{"formula": "MoF4 adsorbed on Mo/N-terminated β-Mo2N(001)", "xc": "detailed balance with unit sticking on rev-vdW-DF2", "remark": "this method missed its lab check on binding energies", "log10 of the desorption rate constant in s⁻¹ at 200 °C": -36.0, "log10 of the desorption rate constant in s⁻¹ at 300 °C": -26.3, "log10 of the desorption rate constant in s⁻¹ at 400 °C": -19.4}
{"formula": "CH2C(CH2)N* → CH2CN* + CH2* on Ni-terminated δ-Ni2Si(100) (lattice parameters b < a < c)", "xc": "rev-vdW-DF2", "remark": "not checked against measurements", "energy of reaction with all species adsorbed separately [eV]": 0.53}
{"formula": "the gas-phase reaction Ir(dmp)3 → Ir(dmp)2 + dmp", "case": "dmp: 3-dimethylaminopropyl", "xc": "a collision-limit estimate on ωB97M-V//PBE0-D3(BJ)", "remark": "not checked against measurements", "upper bound on log10(k∞/s⁻¹) at 200 °C": -9.1, "upper bound on log10(k∞/s⁻¹) at 300 °C": -3.5, "upper bound on log10(k∞/s⁻¹) at 400 °C": 0.4}
{"formula": "diamond cubic elemental silicon", "case": "V(Si)–Se(Si) complex, total magnetization (μB): 2 for q = 0, 1 for q = -1", "xc": "HISS", "remark": "the spin is unsure", "mass-weighted displacement ΔQ between charge states 0 and -1 [amu^½ Å]": 2.16, "largest shift in atomic position between the relaxed 0 and -1 charge states [angstrom]": 0.19}
{"formula": "a-In-Ga-O (cation ratio In:Ga = 2:1)", "case": "O atom (bonded to 3 In; 3.80 Å from the defect) at interstitial H (charge +1; as a hydroxyl; nearest metals In at 2.5 Å, In at 2.6 Å, Ga at 2.6 Å, In at 2.6 Å and In at 2.7 Å)", "xc": "LAK on r2SCAN geometries", "remark": "such values missed their lab check; a learned potential made the glass; the sign means little, as η is near 1", "¹⁷O QCC (C_Q) [MHz]": -1.69}
{"formula": "N3Ta4", "sg": "No. 139", "case": "Cu(N) defect, ordered alloy, lowest of the nonequivalent sites, rich conditions capped by the pure elements or the onset of spontaneous vacancies, other compounds excluded", "xc": "optB86b-vdW on r2SCAN geometries", "remark": "not checked against measurements", "E_sol(Cu), Ta-rich, μ_Cu = E_bulk(Cu) [eV]": 3.54, "E_sol(Cu), N-rich, μ_Cu = E_bulk(Cu) [eV]": 4.60}
{"formula": "β-trisilicon tetranitride", "case": "V(N)–P(Si) complex, charge +1, spin 1/2, on the N site with 3 Si at a mean 1.74 Å, about C1 symmetry, nucleus: Si with 3 N at 1.73 to 1.75 Å, 2.96 Å from the atom with the most spin", "xc": "HSE", "remark": "this charge is never the stable one", "site spin magnetisation (Voronoi-cell integration) [electrons]": 0.194, "local s-channel spin population (PAW-sphere projection) [electrons]": 0.027, "p-projected spin magnetization within the atom's PAW sphere [electrons]": 0.052, "d-orbital spin population in the atom's PAW sphere [electrons]": 0.011}
{"formula": "decomposition of chemisorbed or physisorbed CH2CH to surface-bound CH2C and H on Al/Ir-terminated IrAl(110)", "xc": "optB88-vdW//rev-vdW-DF2", "remark": "not checked against measurements", "energy of reaction with all species adsorbed separately [eV]": -0.02}
{"formula": "Si4O5N2 with an amorphous structure", "case": "one Xe atom, lowest-energy interstitial site of one cell, centre 2.12 Å from the nearest pristine host atom, shortest contact with the host Xe···O 3.06 Å, static configuration", "xc": "r2SCAN+rVV10", "remark": "a learned potential made the glass; bonds of the glass change", "Xe Bader charge [e]": 0.04, "maximum displacement d_max of any glass atom [angstrom]": 1.71, "glass strain energy [eV]": 0.28, "residual strain energy after gas removal [eV]": 0.13}
{"formula": "4H-carborundum", "sg": "No. 186", "case": "Ni(C) defect, polytype 4H, quasicubic carbon site, 1×10^20 charge-neutral defects per cm³, mean over all directions", "xc": "HSE06 (partly with r2SCAN force constants) + T-matrix and Boltzmann transport", "remark": "the same calculation in r2SCAN missed its lab check; from a small supercell, whose images affect the defect strongly", "phonon thermal conductivity at 200 K [W/(m K)]": 171, "phonon thermal conductivity at 400 K [W/(m K)]": 96.1, "phonon thermal conductivity at 600 K [W/(m K)]": 71.6}
{"formula": "the sixth intermediate in the aqueous cleavage of the Si-N bond of Si(NH2)2F-N(SiH3)2 (a cluster model of silicon nitride) by water", "case": "3 further explicit waters, in pure water, associative path; at this point: adduct", "xc": "ωB97M-V/SMD//B3LYP-D4", "Wiberg bond index (WBI) for the Si-N bond to the departing group": 0.36, "IAO partial charge of the central Si [e]": 1.79, "leaving N atom charge (IAO) [e]": -1.08}
{"formula": "ZrCl4/a-InGaZnO4 with 6.9 surface OH groups per nm²", "case": "0.86 intact molecules per nm²", "xc": "r2SCAN+rVV10", "remark": "one small patch, and a learned potential made the glass; the surface is metastable, as it has a lower form; a bond of the surface opens", "min. d(Zr–O), adsorbate Zr to surface O [angstrom]": 2.00, "length of the shortest O-H···Cl H-bond, measured from the surface H atom to the acceptor [angstrom]": 2.02, "largest Δd(Zr-Cl) on adsorption [angstrom]": 0.264}